Simulation summary

CdHg2SnTe4 (I-4, #82)
functional: HSE06
calculated minimum vertical band gap: 1.541 eV
harmonic average of the effective mass of holes over crystal directions: 0.624 m_0

MgO2 (Pa-3, #205), -4.5% equibiaxial strain in (001)
functional: PBEsol+D3
minimum optical phonon frequency ω_min at the Γ point (imaginary modes negative): 189.8 cm⁻¹

OsSi4P4 (P1, #1), under uniaxial strain of +3% in the [010] direction
functional: PET-OMat-S+D3(BJ) (machine-learned potential)
elastic strain energy: 9.461 meV atom⁻¹
axial stress under uniaxial loading (tensile positive): 6.100 GPa

InGaI6 (C2, #5), using the InGaAt6 cell parameters
functional: HSE06+D3(BJ)
calculated energy band gap: 2.10 eV

CsSnTeS2 (P1, #1)
functional: PET-OMat-S (machine-learned potential)
transverse acoustic velocity vT in polycrystalline form: 1.176 km s⁻¹
Debye temperature from elastic constants: 115.5 K

BaZrF6 (Cmme, #67), (001)-plane biaxial strain: +3%, cell clamped out of plane
functional: HSE06
mean nearest-neighbour distance: 2.179 angstrom
d_min(Zr–first shell): 2.032 angstrom
distance from Zr to its farthest first-shell neighbor: 2.293 angstrom

GeSi3 (R-3), -0.5% uniaxial strain along [0001]
functional: HSE06
remark: doubtful
calculated energy band gap: 0.39 eV

WH (P63/mmc), -4.5% biaxial strain in the (0001) plane, other dimensions held
functional: MACE-MPA-0 (machine-learned potential)
minimum optical phonon frequency ω_min at the Γ point (imaginary modes negative): 121.6 cm⁻¹

CdZn3S3Te (Cm, #8), under uniaxial strain of +1.5% in the [100] direction
functional: revPBE0
calculated energy band gap: 1.85 eV

Y3AlN (Pm-3m, #221), +0.8% equibiaxial strain in (111)
functional: HSE06
calculated energy band gap: 0.00 eV

Nb5Mn (Cmmm, #65)
functional: HSE06
V/N: 16.7 Å^3/atom

CdLa2N2 (I4/mmm, #139)
functional: optB86b-vdW
calculated energy band gap: 0.00 eV

WPt2Cu (P4/mmm, #123), +1.5% equibiaxial strain in (100)
functional: HISS+SOC
average DOS within approximately ±0.2 eV of the Fermi level: 0.296 states/eV per atom
average band velocity magnitude at EF: 7.232 10⁵ m/s
elastic strain energy: 9.603 meV atom⁻¹
mean biaxial stress (tension positive): 6.888 GPa

InSb, +3% equibiaxial strain in (001)
functional: PBEsol
elastic strain energy: 10.32 meV atom⁻¹
mean biaxial stress (tension positive): 1.569 GPa

Zr4Hf3TiGe4 (I-42m, #121), using the Zr4TiNb3Ge4 cell parameters
functional: r2SCAN+SOC
average DOS within approximately ±0.4 eV of the Fermi level: 0.649 states/eV per atom

Al2Se2Te (I4_1md, #109)
functional: HLE17
harmonic average of the effective mass of holes over crystal directions: 2.171 m_0

Nb3Cu (Pm-3n, #223)
functional: LDA
average DOS within approximately ±0.2 eV of the Fermi level: 1.341 states/eV per atom

Ca2FeO3 (P-3m1)
functional: N12
V/N: 11.9 Å^3/atom

Si2Te3S (C2, #5)
functional: r²SCAN
bulk modulus B0: 19 GPa

MgTiCuPt (I-4m2, #119), using the MgTiIrPt cell parameters
functional: PBEsol
average DOS within approximately ±0.2 eV of the Fermi level: 0.754 states/eV per atom
average band velocity magnitude at EF: 2.785 10⁵ m/s
isotropically averaged Drude plasma energy: 3.590 eV
intraband plasma frequency ωp (E ∥ ab): 3.799 eV
Drude plasma energy ħω_p along the c axis: 3.130 eV
(ρλ)_avg over directions: 12.59 10⁻¹⁶ Ω m²

half-Heusler ZrPtSn, under uniaxial strain of +3% in the [001] direction
functional: BEEF-vdW
elastic strain energy: 7.748 meV atom⁻¹
axial stress under uniaxial loading (tensile positive): 3.698 GPa

Cs3Au2I (P4/mmm, #123)
functional: PBEsol
direction-averaged optical dielectric constant: 4.826
static refractive index n(0) averaged over directions: 2.197
Δn (ne − no): 0.002

rock-salt TaC, under uniaxial strain of +4.5% in the [110] direction
functional: PET-OMAD-S (machine-learned potential)
elastic strain energy: 22.43 meV atom⁻¹
axial stress under uniaxial loading (tensile positive): 15.29 GPa

HfV5C3N3 (P3m1, #156)
functional: r²SCAN
remark: doubtful: two programs disagree under PBEsol
formation energy per atom: -0.82 eV per atom